First-principles data

## CdHgSe2 in P-4m2, +1% equibiaxial strain in (001)
revPBE results
V/N: 31.6 A^3/atom

## GaSb in Pa-3, at 2 GPa
DFT (r2SCAN) results
V/N: 25.6 A^3/atom